crystal, space group, system, method, remark, result
WMg, #65, "v_W⁰ defect, 36-atom simulation cell, -1.5% equibiaxial strain parallel to (001)", PBEsol, -, D(E) averaged from about 0.4 eV below to about 0.4 eV above E_F 0.613 states/eV per atom
MoTaN, #129, -, LDA, -, D(E) averaged from about 0.4 eV below to about 0.4 eV above E_F 0.283 states/eV per atom
PtTi3Si4, #6, "Al_Si defect (site 2 of 4), Al doping level: 25%", PBE, -, D(E) averaged from about 0.4 eV below to about 0.4 eV above E_F 0.582 states/eV per atom
TaSiC2, #156, "Bi_Si defect, site fraction 1/9", LDA, -, D(E) averaged from about 0.4 eV below to about 0.4 eV above E_F 0.348 states/eV per atom
FeCo3S8, R-3, "Se substituting for S (next to 3 Co and 1 S), 1 in 16", PBE, -, D(E) averaged from about 0.4 eV below to about 0.4 eV above E_F 0.432 states/eV per atom; degree of spin polarisation around E_F 58.63 %; total spin moment per cell 5.96 μ_B; maximum site-projected spin moment 0.887 μ_B
NiAs-type CuSn, -, "Au_Cu defect, Au doping level: 12.5%", PBE, -, D(E) averaged from about 0.4 eV below to about 0.4 eV above E_F 0.314 states/eV per atom
diamond cubic tin, -, "v_Sn⁰ defect, 32-atom host supercell", PBEsol, -, D(E) averaged from about 0.4 eV below to about 0.4 eV above E_F 0.350 states/eV per atom
Si5C2Ge3, Cm, "B substituting for C (site 1 of 2), 1 in 6", optB88-vdW, -, D(E) averaged from about 0.4 eV below to about 0.4 eV above E_F 0.136 states/eV per atom
SnGeSi, #5, -, PBE, -, D(E) averaged from about 0.4 eV below to about 0.4 eV above E_F 0.111 states/eV per atom
ReTa3S4Te4, #6, -, PBE+D3(BJ), doubtful, D(E) averaged from about 0.4 eV below to about 0.4 eV above E_F 0.417 states/eV per atom
ZrHf3N4, #65, "v_Zr⁰ defect, in-plane biaxial strain of +0.75%, (001) orientation (pseudocubic {110}), 32-atom simulation cell", PBEsol, -, D(E) averaged from about 0.4 eV below to about 0.4 eV above E_F 0.265 states/eV per atom
NaCl-type thorium mononitride, -, -, PBEsol, -, D(E) averaged from about 0.4 eV below to about 0.4 eV above E_F 0.449 states/eV per atom
Sn3In, #139, -, LDA, -, D(E) averaged from about 0.4 eV below to about 0.4 eV above E_F 0.491 states/eV per atom
hcp Ru, P63/mmc, "Co substituting for Ru, 2.78% Co", LDA, "doubtful: the k-mesh, or the interpolation on it, may be too coarse", D(E) averaged from about 0.4 eV below to about 0.4 eV above E_F 0.839 states/eV per atom
indium antimonide, #63, "Cd_In defect (next to 6 Sb), site fraction 1/12", PBE, -, D(E) averaged from about 0.4 eV below to about 0.4 eV above E_F 0.405 states/eV per atom
diamond-cubic Ge, Fd-3m, -, optB88-vdW, -, D(E) averaged from about 0.4 eV below to about 0.4 eV above E_F 0.049 states/eV per atom
AlNaSi, #129, "Ge_Si defect, site fraction 1/8", PBEsol, -, D(E) averaged from about 0.4 eV below to about 0.4 eV above E_F 0.154 states/eV per atom
PdNiSi2, P21/m, -, r2SCAN+rVV10+SOC, -, D(E) averaged from about 0.4 eV below to about 0.4 eV above E_F 0.308 states/eV per atom
niobium digermanide, #153, -, MS2, -, D(E) averaged from about 0.4 eV below to about 0.4 eV above E_F 0.347 states/eV per atom
AlCo8Nb2Ta, #8, -, PBEsol, -, D(E) averaged from about 0.4 eV below to about 0.4 eV above E_F 0.703 states/eV per atom; formation energy referenced to the C2/m phases of Ta3Co8Al and Nb3Co8Al 0.465 meV atom⁻¹
Si2CGe, #156, "v_Si⁰ defect (site 5 of 6), 36-atom host supercell", PBEsol, -, D(E) averaged from about 0.4 eV below to about 0.4 eV above E_F 0.255 states/eV per atom
HfZrTiN3, P3m1, -, optB88-vdW, -, D(E) averaged from about 0.4 eV below to about 0.4 eV above E_F 0.355 states/eV per atom
TiPbSe3, #160, -, PBEsol, -, D(E) averaged from about 0.4 eV below to about 0.4 eV above E_F 0.449 states/eV per atom
In2CaSi2, #3, "Ge_Si defect (5-fold site), site fraction 1/12", PBEsol, -, D(E) averaged from about 0.4 eV below to about 0.4 eV above E_F 0.216 states/eV per atom